| compound | case | functional | remark | result |
|---|---|---|---|---|
| Ti substituting Si at the Σ3 (112)[1-10] symmetric tilt GB in Fm3̄m fluorite CoSi2 | one impurity atom per 1.04 nm² | r²SCAN | not checked against measurements; the fracture surfaces are metastable | change in Griffith work of interfacial separation per solute atom (Rice-Wang, negative if embrittling), solute at the energetically preferred site on either fracture surface -0.44 eV; ΔW_sep per unit area with the solute on its preferred fracture surface, at the most stable site -0.07 J/m2; surface binding energy of the solute with respect to a substitutional site in bulk CoSi2, most stable site on either fracture surface, negative for binding -1.14 eV |
| Ti-segregated Ru(0001)/TaN(0001) coincidence interface, with TaN in the WC prototype and N-terminated | 1.01 nm² of interface per solute atom, surface cell ratio 16:13, relative rotation 13.9°, residual TaN strain 2.2% / 2.2% | GGA-PBEsol | the same calculation in r2SCAN missed its lab check; an idealized interface, with no sites tried inside the TaN; the fracture surfaces are metastable | Rice-Wang embrittlement energy per solute atom, signed negative for embrittlers and positive for cohesion enhancers, solute ending up on the Ru fracture surface 1.80 eV |
| substitutional As on an Si site at the coincidence interface between Pnma NiSi(010) and bilayer graphene | area per solute 1.13 nm², commensurate at 4:21 surface cells, twist angle of 12.6°, in-plane strains of 2.4% and 1% in the graphene | rev-vdW-DF2 | the same calculation in r2SCAN missed its lab check; an idealized interface, with no sites tried inside the graphene | Rice-Wang change in cleavage work per impurity atom (negative when embrittling), impurity left on the NiSi side of the cleaved interface 0.00 eV |
| zirconium substituted for aluminum at the (101)[010] symmetrical tilt grain boundary in theta-CuAl2 | one impurity atom per 0.92 nm² | r²SCAN | not checked against measurements; a lower structure of the clean boundary exists | change in Griffith work of interfacial separation per solute atom (Rice-Wang, negative if embrittling), solute at the energetically preferred site on either fracture surface 0.19 eV; ΔW_sep per unit area with the solute on its preferred fracture surface, at the most stable site 0.03 J/m2; surface binding energy of the solute with respect to a substitutional site in bulk CuAl2, most stable site on either fracture surface, negative for binding -0.04 eV |
| N at the coincidence interface of Mo(110) with two sheets of graphene | area per solute 1.12 nm², commensurate at 16:22 surface cells, twist angle of 6.2°, in-plane strains of -0.1% and -2.6% in the graphene | rev-vdW-DF2 | the same calculation in r2SCAN missed its lab check; an idealized interface, with no sites tried inside the graphene | Rice-Wang embrittlement energy per solute atom, signed negative for embrittlers and positive for cohesion enhancers, solute ending up on the Mo fracture surface -0.79 eV |
| fcc Cu Σ13 (431)[-111] symmetric tilt grain boundary containing Zn | one impurity atom per 0.98 nm² | r²SCAN | only its sign was checked against measurements | change in Griffith work of interfacial separation per solute atom (Rice-Wang, negative if embrittling), solute at the energetically preferred site on either fracture surface -0.18 eV; ΔW_sep per unit area with the solute on its preferred fracture surface, at the most stable site -0.03 J/m2 |
| Zn at the coherent interface of Ir(111) with Ru(0001) | one solute atom per 0.77 nm², matched at 1:1 surface cells, rotated by 0°, Ru strained by 0.5% and 0.5% | r²SCAN | this method missed its lab check; an idealized interface, with no sites tried inside the Ru; the conductor would break within itself first | Rice-Wang embrittlement energy per solute atom, signed negative for embrittlers and positive for cohesion enhancers, solute ending up on the Ir fracture surface -0.62 eV; change in work of separation per area for cleavage that leaves the solute on iridium -0.13 J/m2 |
| Cl at the (11-23)[1-100] symmetric tilt grain boundary in hcp Ru | one solute atom per 0.83 nm² | RPBE | only its sign in r2SCAN was checked against measurements | change in Griffith work of interfacial separation per solute atom (Rice-Wang, negative if embrittling), solute at the energetically preferred site on either fracture surface -4.43 eV |
| V impurity at the Σ9 (114)[1-10] symmetric tilt grain boundary in body-centered cubic Mo | one impurity atom per 0.84 nm² | GGA-PBEsol | only its sign in r2SCAN was checked against measurements | change in ideal work of separation per segregant atom, Rice-Wang thermodynamic model, segregant remaining at its as-fractured site (negative if embrittling) 0.33 eV |
| Nb-doped Rh Σ5 (210)[001] symmetric tilt grain boundary (fcc) | one impurity atom per 0.81 nm² | r²SCAN | only its sign was checked against measurements; the host has moments that may be an artifact | change in Griffith work of interfacial separation per solute atom (Rice-Wang, negative if embrittling), solute at the energetically preferred site on either fracture surface -0.19 eV; ΔW_sep per unit area with the solute on its preferred fracture surface, at the most stable site -0.04 J/m2 |
| substitutional Al on a Si site at the tetragonal MoSi2(110)/bilayer-graphene coincidence interface | area per solute 0.71 nm², commensurate at 4:13 surface cells, twist angle of 13.9°, in-plane strains of 2.1% and 1.8% in the graphene | RPBE+D4 | the same calculation in r2SCAN missed its lab check; an idealized interface, with no sites tried inside the graphene | Rice-Wang change in cleavage work per impurity atom (negative when embrittling), impurity left on the MoSi2 side of the cleaved interface 0.06 eV |
| Mn substituting for Al at the coincidence interface of RuAl(110) with Ta-terminated WC-type TaN(0001) | 1.51 nm² of interface per solute atom, surface cell ratio 6:10, relative rotation 24.7°, residual TaN strain 1.6% / -0.5% | r²SCAN | this method missed its lab check; an idealized interface, with no sites tried inside the TaN; the host has moments that may be an artifact; the conductor would break within itself first | Rice-Wang change in cleavage work per impurity atom (negative when embrittling), impurity left on the RuAl side of the cleaved interface -0.01 eV; change in Griffith work of interfacial separation due to the solute, per unit area, solute on the RuAl free surface after cleavage 0.00 J/m2 |
| substitutional Mo on Si sites at the (131) twin boundary of C54-TiSi2 | 1 solute atom per 0.73 nm², axes chosen with a < b < c | GGA-PBEsol | not checked against measurements | change in ideal work of separation per segregant atom, Rice-Wang thermodynamic model, segregant remaining at its as-fractured site (negative if embrittling) 0.29 eV |
| C substituting for Si at the coincidence interface of tetragonal MoSi2(110) with N-terminated TiN(111) | 0.71 nm² of interface per solute atom, surface cell ratio 4:9, relative rotation 0.1°, residual TiN strain 0.9% / 0.6% | r²SCAN | this method missed its lab check; an idealized interface, with no sites tried inside the TiN; the fracture surfaces are metastable | Rice-Wang change in cleavage work per impurity atom (negative when embrittling), impurity left on the MoSi2 side of the cleaved interface -0.66 eV; change in Griffith work of interfacial separation due to the solute, per unit area, solute on the MoSi2 free surface after cleavage -0.15 J/m2 |
| C segregant at the O-terminated Ir(111)/SiO2(0001) coincidence interface (SiO2 as α-quartz) | 0.83 nm² of interface per solute atom, surface cell ratio 13:4, relative rotation 13.9°, residual SiO2 strain -0.4% / -0.4% | r²SCAN | this method missed its lab check; an idealized interface, with no sites tried inside the SiO2; the partner has distorted; may depend strongly on the coverage; the fracture surfaces are metastable; the bare oxygen-rich face may have a lower form | Rice-Wang embrittlement energy per solute atom, signed negative for embrittlers and positive for cohesion enhancers, solute ending up on the Ir fracture surface 0.45 eV; change in work of separation per area for cleavage that leaves the solute on iridium 0.09 J/m2 |
| Mn solute at the CSL-matched Mo(110)‖Ti(0001) interface | one solute atom per 1.05 nm², with Ti strained 1.4% and -0.6% to fit a 15:14 surface-cell match at 0.4° rotation | RPBE | the same calculation in r2SCAN missed its lab check; an idealized interface, with no sites tried inside the Ti; the partner has distorted; the host has moments that may be an artifact | Rice-Wang embrittlement energy per solute atom, signed negative for embrittlers and positive for cohesion enhancers, solute ending up on the Ti fracture surface 1.38 eV |
| interfacial Ta at coincident Cu(001)/TiN(001) | 0.83 nm² of interface per solute atom, surface cell ratio 13:9, relative rotation 33.7°, residual TiN strain 1.5% / 1.5% | RPBE | the same calculation in r2SCAN missed its lab check; an idealized interface, with no sites tried inside the TiN | Rice-Wang change in cleavage work per impurity atom (negative when embrittling), impurity left on the TiN side of the cleaved interface 4.25 eV |
| Cr at the coincidence interface of Mo(001) with TiN(001) | one solute atom per 0.79 nm², matched at 8:9 surface cells, rotated by 45°, TiN strained by -0.7% and -0.7% | r²SCAN | this method missed its lab check; an idealized interface, with no sites tried inside the TiN | Rice-Wang embrittlement energy per solute atom, signed negative for embrittlers and positive for cohesion enhancers, solute ending up on the Mo fracture surface -0.01 eV; change in work of separation per area for cleavage that leaves the solute on molybdenum 0.00 J/m2 |
| W at the coincidence interface of Ir(111) with N-terminated TiN(111) | one solute atom per 1.02 nm², matched at 16:13 surface cells, rotated by 13.9°, TiN strained by 0.8% and 0.8% | r²SCAN | this method missed its lab check; an idealized interface, with no sites tried inside the TiN | Rice-Wang embrittlement energy per solute atom, signed negative for embrittlers and positive for cohesion enhancers, solute ending up on the Ir fracture surface -0.21 eV; change in work of separation per area for cleavage that leaves the solute on iridium -0.03 J/m2 |
| Ag at the Rh/β-Si3N4 coincidence phase boundary, (111) plane of Rh against (0001) plane of β-Si3N4 | 1.56 nm² of interface per solute atom, surface cell ratio 25:3, relative rotation 30°, residual Si3N4 strain 2% / 2% | GGA-PBEsol | the same calculation in r2SCAN missed its lab check; an idealized interface, with no sites tried inside the Si3N4; the fracture surfaces are metastable | Rice-Wang embrittlement energy per solute atom, signed negative for embrittlers and positive for cohesion enhancers, solute ending up on the Rh fracture surface -0.04 eV |
| substitutional Al on a Si site at the C54 TiSi2(001)/bilayer graphene coincidence interface | solute coverage 1 atom/0.59 nm², coincidence of 1:4 surface cells, twist angle 0.1°, in-plane strain in graphene of -2.8% and -3.4%, axes ordered a < b < c | rev-vdW-DF2 | the same calculation in r2SCAN missed its lab check; an idealized interface, with no sites tried inside the graphene; the fracture surfaces are metastable | Rice-Wang change in cleavage work per impurity atom (negative when embrittling), impurity left on the TiSi2 side of the cleaved interface 0.08 eV |
| O segregant at the Σ3 (112)[1-10] STGB in bcc Ta | one impurity atom per 0.80 nm² | GGA-PBEsol | only its sign in r2SCAN was checked against measurements | change in ideal work of separation per segregant atom, Rice-Wang thermodynamic model, segregant remaining at its as-fractured site (negative if embrittling) -0.76 eV |
| Si_Al at the RuAl(110)//Ti(0001) CSL interface | one solute atom per 1.26 nm², with Ti strained -2.2% and -4.2% to fit a 10:18 surface-cell match at 5.3° rotation | GGA-PBEsol | the same calculation in r2SCAN missed its lab check; an idealized interface, with no sites tried inside the Ti; a lower structure may exist; a lower, rearranged form isn't counted; the conductor would break within itself first | Rice-Wang embrittlement energy per solute atom, signed negative for embrittlers and positive for cohesion enhancers, solute ending up on the Ti fracture surface 3.45 eV |
| Ru substituting for W at the (114)[1-10] symmetric tilt grain boundary in C11b WSi2 | one solute atom per 0.82 nm² | GGA-PBEsol | not checked against measurements | change in Griffith work of interfacial separation per solute atom (Rice-Wang, negative if embrittling), solute at the energetically preferred site on either fracture surface -0.26 eV |
| Ag→Rh substitution (Ag in place of Rh) at the Σ3 (112)[1-10] symmetric tilt GB in CsCl-structure RhAl | one impurity atom per 0.87 nm² | GGA-PBEsol | not checked against measurements | change in Griffith work of interfacial separation per solute atom (Rice-Wang, negative if embrittling), solute at the energetically preferred site on either fracture surface -1.11 eV |
| interstitial N at the coincidence interface of tetragonal MoSi2(110) with β-Si3N4(0001) | 0.53 nm² of interface per solute atom, surface cell ratio 3:1, relative rotation 29.9°, residual Si3N4 strain 3.1% / 2.8% | r²SCAN | this method missed its lab check; an idealized interface, with no sites tried inside the Si3N4; the fracture surfaces are metastable; holds only for this coverage, as the guest rebuilds the face; includes a transfer of charge that parted faces wouldn't have | Rice-Wang change in cleavage work per impurity atom (negative when embrittling), impurity left on the Si3N4 side of the cleaved interface 2.10 eV; change in Griffith work of interfacial separation due to the solute, per unit area, solute on the Si3N4 free surface after cleavage 0.63 J/m2 |
| manganese substituting for aluminum at the coincidence interface of NiAl(110) with N-terminated wurtzite-type AlN(000-1) | 0.93 nm² of interface per solute atom, surface cell ratio 8:11, relative rotation 12.4°, residual AlN strain 3.7% / -2.7% | r²SCAN | this method missed its lab check; an idealized interface, with no sites tried inside the AlN; the conductor would break within itself first; includes a transfer of charge that parted faces wouldn't have | Rice-Wang change in cleavage work per impurity atom (negative when embrittling), impurity left on the AlN side of the cleaved interface -0.61 eV; change in Griffith work of interfacial separation due to the solute, per unit area, solute on the AlN free surface after cleavage -0.11 J/m2 |
| Ni at the coincidence interface of Rh(111) with bcc Ta(110) | one solute atom per 0.75 nm², matched at 6:5 surface cells, rotated by 19.5°, Ta strained by -0.4% and -2.4% | r²SCAN | this method missed its lab check; an idealized interface, with no sites tried inside the Ta; the host has moments that may be an artifact; the conductor would break within itself first | Rice-Wang embrittlement energy per solute atom, signed negative for embrittlers and positive for cohesion enhancers, solute ending up on the Rh fracture surface -0.11 eV; change in work of separation per area for cleavage that leaves the solute on rhodium -0.02 J/m2 |
| Mo substituting for Co at the coincidence interface of Si-terminated CoSi2(111) with two sheets of graphene | one solute atom per 1.10 nm², matched at 3:7 surface cells, rotated by 10.9°, graphene strained by 0.1% and 0.1% | RPBE+D4 | the same calculation in r2SCAN missed its lab check; an idealized interface, with no sites tried inside the graphene; a lower, rearranged form isn't counted | Rice-Wang change in cleavage work per impurity atom (negative when embrittling), impurity left on the CoSi2 side of the cleaved interface 0.06 eV |
| Zr→Ru substitution (Zr in place of Ru) at the Σ3 (111)[1-10] symmetric tilt GB in CsCl-structure RuAl | one impurity atom per 0.62 nm² | r²SCAN | not checked against measurements; the fracture surfaces are metastable | change in Griffith work of interfacial separation per solute atom (Rice-Wang, negative if embrittling), solute at the energetically preferred site on either fracture surface -1.46 eV; ΔW_sep per unit area with the solute on its preferred fracture surface, at the most stable site -0.38 J/m2; surface binding energy of the solute with respect to a substitutional site in bulk RuAl, most stable site on either fracture surface, negative for binding -1.71 eV |
| Cu on the Mo site at the coincidence interface between tetragonal MoSi2(110) and Ta-terminated TaN(0001) in the WC structure | 0.71 nm² of interface per solute atom, surface cell ratio 4:9, relative rotation 0.1°, residual TaN strain 2.8% / 2.5% | RPBE | the same calculation in r2SCAN missed its lab check; an idealized interface, with no sites tried inside the TaN; the conductor would break within itself first | Rice-Wang change in cleavage work per impurity atom (negative when embrittling), impurity left on the TaN side of the cleaved interface 0.16 eV |
| Ga solute at the CSL-matched Mo(110)‖Ru(0001) interface | one solute atom per 1.05 nm², with Ru strained 3% and 0.9% to fit a 15:16 surface-cell match at 24.7° rotation | GGA-PBEsol | the same calculation in r2SCAN missed its lab check; an idealized interface, with no sites tried inside the Ru | Rice-Wang embrittlement energy per solute atom, signed negative for embrittlers and positive for cohesion enhancers, solute ending up on the Ru fracture surface -0.30 eV |